Simulation summary

Randomly distributed substitutional Mo on Si sites in MoSi2 (molybdenum disilicide) (I4/mmm, no. 139) (3.2 per 100 lattice sites, i.e. 5% of the Si sublattice, ferromagnetic initialization, static lattice, directionally averaged, two-current model) was studied in r2SCAN + Kubo-Greenwood on PBEsol geometries (remark: spin mixing could raise it; the true value may be far higher, owing to localization; the host has few or slow carriers, so it may be off severalfold; this functional tends to overestimate metals' moments; relaxed without spin), where its residual resistivity equals 416 μΩ cm and its residual resistivity per defect concentration equals 130 μΩ cm per % of sites.

Within HSE06 hybrid DFT, Sn on the Y site in C-type yttria (charge -2, spin 1/2, on the Y site with 6 O at a mean 2.28 Å, about C3 symmetry, nucleus: O with 4 Y at 2.25 to 2.32 Å, 5.57 Å from the atom with the most spin, mean of 3 alike) (remark: this charge is never the stable one) is found to have an isotropic ¹⁷O hyperfine coupling a of -2.24 MHz, an axial ¹⁷O hyperfine coupling b (A∥ = a + 2b) of -0.41 MHz, a quadrupole coupling eQVzz/h of ¹⁷O of -0.90 MHz, a field-gradient asymmetry η of 0.45, a net spin on the atom (in its Voronoi cell) of 0.003 electrons and a net p spin on the atom (in its PAW sphere) of 0.002 electrons.

A C atom (bonded to H, 2 C and Zr) of intact adsorbed ZrCp(NMe2)3 on (111)-oriented CoSi2 with a bare surface ending in the atomic planes Si, Co, Si (adsorption density 0.91 nm⁻²) was studied in r2SCAN ΔSCF on r2SCAN+rVV10 geometries (remark: not checked against measurements; partly dissociated, with a bond stretched by over 18%; a charge-transfer final state, so the main line may lie higher), where its core-level C 1s binding-energy shift (relative to C bonded to H, 2 C and Zr in gaseous ZrCp(NMe2)3, after adding the adsorbate-free surface's work function) equals -0.60 eV and its final-state (screening) part of the C 1s shift (relative to C bonded to H, 2 C and Zr in gaseous ZrCp(NMe2)3, after adding the adsorbate-free surface's work function) equals -1.49 eV.

Within r2SCAN meta-GGA, an added Au atom in a-SiN:H (H content 20 at.%) (q = 0, average of the lowest-energy sites of the cells) (remark: not checked against measurements; the glass is a bond-switching model; the guest binds to a flaw of the glass in some cells) is found to have a solution energy (against bulk Au) of 2.07 eV and a solution energy (against a free Au atom) of -1.36 eV.

Within r2SCAN+rVV10, the HfN/ZnO/HfN stack in short circuit ((0001)-oriented wurtzite film, Hf-terminated (111) electrodes) (8 cation layers thick, rock-salt HfN strained to match the film, single domain) (remark: not checked against measurements; an interface reacted; sensitive to the k-mesh; a band edge is near the Fermi level in r2SCAN+rVV10, so carriers may spill into the film) is found to have an electric displacement field in the film's middle of 84.4 μC/cm².

bulkward diffusion of O at C54-phase TiSi2(131) (Si/Ti termination) (axes a < b < c, 1.4 O atoms/nm², from its most stable site up to 2.15 Å deep to that 2.15 to 4.3 Å deep) was studied in RPBE on rescaled rev-vdW-DF2 geometries (remark: not checked against measurements; run without spin, though it may be magnetic; a lower route may have been missed; not the effective barrier, as the route passes a lower minimum that would trap the atom), where its energy of the saddle point relative to the starting site (without zero-point energy) equals 1.05 eV.

Interstitial Pt in Dy2O3 (Ia-3) was studied in HSE06 hybrid DFT, where its distance from the Pt atom to its nearest neighbour, O (charge +4) equals 2.04 Å, its distance from the Pt atom to its nearest neighbour, O (charge +3) equals 2.06 Å, its distance from the Pt atom to its nearest neighbour, O (charge +2) equals 2.06 Å, its distance from the Pt atom to its nearest neighbour, O (charge 0) equals 1.94 Å and its distance from the Pt atom to its nearest neighbour, O (charge -2) equals 2.47 Å.

An F atom (bonded to Si of the surface) of reacted BF3 (split into BF2 (on Ge) and F (on Si)) on bare Si0.5Ge0.5(100), with buckled dimers (p(2×2)) (coverage 0.82 per nm²) was studied in PBEsol ΔSCF on r2SCAN+rVV10 geometries (remark: not checked against measurements; one random arrangement of the alloy; other products may be lower), where its core-level F 1s binding-energy shift (relative to F bonded to B in gaseous BF3) equals -4.51 eV.

A Ga atom (bonded to 4 O; 3.41 Å from the defect) at interstitial H (charge +1; as a hydroxyl; nearest metals Zn at 2.5 Å, In at 2.7 Å, Zn at 3.0 Å, Zn at 3.1 Å and Ga at 3.4 Å) in InGaZnO4 (amorphous, low density, 5.24 g/cm³) was studied in r2SCAN meta-GGA (remark: such values missed their lab check; a learned potential made the glass; includes a lasting rearrangement of the glass), where its quadrupole coupling C_Q of ⁷¹Ga equals -13.1 MHz and its field-gradient asymmetry η equals 0.60.

SiH3N(CH3)2 on Co/Si-terminated CoSi(100) with 3.2 Me-amd nm⁻² preadsorbed (1.56 nm² cell, Me-amd: N,N'-dimethylacetamidinate) was studied in r2SCAN+rVV10//rev-vdW-DF2 (remark: the same calculation in rev-vdW-DF2 missed its lab check on clean surfaces; it may split as it lands; the layer has a lower arrangement that the search missed; the slab's lower magnetic state isn't used), where its adsorption energy (negative if bound) equals -0.82 eV.

The recoil ejection of HfBr from the surface of initially clean m-HfO2(-111) carrying 0.8 added HBr per nm² (one trajectory at a recoil energy of 22.89 eV, collective outward-normal kick to HfBr including bridging ligands, 6 Hf-O and 2 Br-Hf surface bonds, Hf 2.03 Å below the highest atom, 1.31 nm² cell, 0 K) was studied in r2SCAN molecular dynamics, where its angle of its flight from the normal (as the HfBrO2 comes clear) equals 21 degrees, its kinetic energy of its lateral motion (as the HfBrO2 comes clear) equals 0.39 eV, its kinetic energy of its rotation and vibration (as the HfBrO2 comes clear) equals 1.93 eV, its kinetic energy of the slab (as the HfBrO2 comes clear) equals 1.96 eV and its largest displacement in the slab (as the HfBrO2 comes clear) equals 0.71 Å.

CN adlayer/Al-terminated D0₂₃-ZrAl3(110) (A = 1.47 nm²) was studied in RPBE//rev-vdW-DF2 (remark: not checked against measurements; the surface itself rearranges), where its mean formation energy per adsorbate (4.1 per nm², against CH4(g), NH3(g) and H2(g)) equals 2.63 eV, its mean formation energy per adsorbate (6.8 per nm², against CH4(g), NH3(g) and H2(g)) equals 2.79 eV and its mean formation energy per adsorbate (8.2 per nm², against CH4(g), NH3(g) and H2(g)) equals 2.81 eV.

A Hf atom (bonded to 4 N, and to O of the surface) of intact adsorbed Hf(NEt2)4 on Ru(0001), with a quarter layer of O in hcp hollows (2×2) (coverage 0.57 per nm²) was studied in RPBE ΔSCF on r2SCAN+rVV10 geometries (remark: its lab check passed, but had no case like this; its calibration, in a metal, may not carry over; less sure for a transition metal in a compound), where its core-level Hf 4f7/2 binding energy (from the Fermi level, calibrated to one measured line) equals 15.15 eV.

Within HSE06 hybrid DFT, an In dangling bond (backed by two As and two O) with added OH near the interface of Al2O3 on In-terminated InAs(001) (d = 1.0 Å into InAs, measured from interface 1 (Al2O3 on the upper, cation-terminated (001) face of InAs)) (remark: one site in one model; shallow levels aren't counted; a lower structure may be missing; the passivant also bonds to other atoms) is found to have a stable charge across the gap of InAs of 0.00 e.

Within ωB97M-V/SMD//B3LYP-D4, the aqueous oxidation of the Si-P bond of Si(OH)3-PH2 (a cluster model of phosphorus-doped silicon) by peracetic acid (3 further explicit waters, etchant at 1 mol/L, multistep oxidation) (remark: this method missed its lab check; the change with temperature is unreliable; B3LYP-D4 and ωB97M-V disagree, so the saddle may be misplaced) is found to have a Gibbs energy barrier at 80 °C (largest rise from the reactants or any minimum reached first) of 98.3 kJ/mol and a log10 of the Eyring rate per bond in s⁻¹ (80 °C, 1 mol/L of etchant) of -1.7.

Within DFT (PBEsol), polar o-ZrO2 with 3.12% of the cations replaced by Zn and 1.56% of the O sites left vacant as compensation ((111) thin film, in-plane biaxial strain -2%, one Zr31ZnO63 quasirandom supercell, homogeneous ferroelectric switching along the polar/spacer layer-exchange path) (remark: the same calculation in r2SCAN+rVV10 missed its lab check; real films switch at far lower fields) is found to have an intrinsic coercive field from the path's steepest slope (forward) of 7.3 MV/cm and an intrinsic coercive field from the path's steepest slope (backward) of 4.7 MV/cm.